r²SCAN run on Si covered by a-TaYO₄ (remark: a learned potential made the glass; this method failed its lab check) finished: density of the dielectric = 6.546 g cm⁻³, electronic contribution to the insulator's dielectric constant = 3.909